First-principles data

At the RPBE on r2SCAN geometries level, tantalum on an iridium site at an antiphase domain boundary lying on (110) in IrAl (space group Pm-3m) (with a shift of 1/2[1-11], after sliding sideways from the ideal structure) (remark: not checked against measurements; the guest's magnetic state differs between sites) shows an E$_{seg}$ at the site nearest the fault plane, negative for binding of -1.085 eV.

At the PBEsol on r2SCAN geometries level, substitutional Ta solute on the Os site at the (0001) deformation fault (I2) in Os (space group P6$_{3}$/mmc) (remark: not checked against measurements) shows an E$_{seg}$ at the site nearest the fault plane, negative for binding of -0.291 eV.